crystal, symmetry, functional, remark, magnetization M [μ_B/atom]
Ca3SiBr2, C2/m, r2SCAN, -, 0.00
calcium magnesium dioxide, No. 59, r2SCAN, -, 0.00
Ag5Cr2F12, No. 2, r2SCAN+U, -, 0.26
TmCoI, No. 164, r2SCAN+rVV10, 4f moments left out; the magnetic order is undecided, 0.37
palmierite-type Ba3Nb2O8, -, r2SCAN+rVV10, -, 0.00
wurtzite zinc telluride, No. 186, r2SCAN+rVV10, -, 0.00
RuRh, No. 187, r2SCAN, -, 0.00
CaCd3O4, Cmmm, r2SCAN, -, 0.00
DyNiGe, No. 62, r2SCAN, 4f moments left out, 0.00
CaV2O5, No. 59, r2SCAN+U, -, 0.00
ZrSbSe, No. 71, HSE06+D3, -, 0.00
trichloroborane, No. 176, rev-vdW-DF2, -, 0.00
TbPtGe2, No. 71, r2SCAN, 4f moments left out, 0.00
SrZnGe2, No. 63, r2SCAN, -, 0.00
rocksalt yttrium monotelluride, No. 225, r2SCAN, -, 0.00
Ca3MgTe4, Cmmm, r2SCAN, -, 0.00
Zn3Te2Se, No. 9, r2SCAN+rVV10, -, 0.00
Ir3Si, I4/mcm, r2SCAN, -, 0.00
MgCdZn2Te4, No. 121, r2SCAN+rVV10, -, 0.00
In2TeS2, No. 9, r2SCAN+rVV10, -, 0.00
Sc2NiSi, No. 38, r2SCAN, -, 0.00
Y2Zr8O19, No. 115, r2SCAN, -, 0.00
Y13Co2, No. 2, r2SCAN, the magnetic order is undecided, 0.00
τ1-Fe3Al3Si2, -, r2SCAN, -, 0.00
Mg3MnTe4, No. 115, r2SCAN, -, 0.00
Ca2ZnGe3, P63/mmc, r2SCAN, -, 0.00
SnGeO4, Cmmm, r2SCANh, -, 0.00
PdAg2, No. 164, revTPSS, -, 0.00
Ba3Cr2WO9, P63/mmc, r2SCAN, -, 0.00
Li2SrCl4, No. 82, r2SCAN, -, 0.00
YPt5Ga2, I4/mmm, r2SCAN, -, 0.00
CaFeO2, P-421m, r2SCAN+U, -, 0.00